Calculations on Ge3C [P2/m] with SevenNet-l3i5 (machine-learned potential) yield an atomic volume of 18.4 A^3/atom.
Calculations on Ge₅Sn [P2/m, #10] ((001)-plane biaxial strain: +2.4%, cell clamped out of plane) with PBEsol yield an average nearest-neighbor distance of 2.529 Å, a shortest bond length from Ge to its first coordination sphere of 2.481 Å and a d_max from Ge to its first coordination shell of 2.652 Å.
With PBEsol0, we obtain for Al₂In₄P₃As₃ [P3m1, #156] a theoretical E_gap of 1.76 eV.
Calculations on Hg₆SSe₅ [Cm, #8] with PBE yield an E_form of -0.19 eV/atom.
With GFN1-xTB (tight binding), we obtain for Ge₃Si₅ [Pmm2, #25] ((001)-plane biaxial strain: +4.5%, cell clamped out of plane) (remark: without LO-TO splitting) a highest Γ-point phonon frequency of 345 cm⁻¹.
With MACE-MPA-0 (machine-learned potential), we obtain for Ge₅SiN₈ [I4̄, #82] a lowest zone-center optical phonon frequency (negative if imaginary) of 150.3 cm⁻¹.
With r2SCAN+D3(BJ), we obtain for CuAu-ordered InGaSb2 [P-4m2] a K0 of 49 GPa.
With PBE, we obtain for NaLiBa₂P₂ (sodium lithium barium phosphide) [P6̄2m, #189] a density of 3.672 g/cm^3, an average nearest-neighbor distance of 3.039 Å, a lattice parameter along the a axis of 7.881 Å, a cell length c of 9.245 Å and a mean distance between the phosphorus site and the 9 closest atoms of 3.181 Å.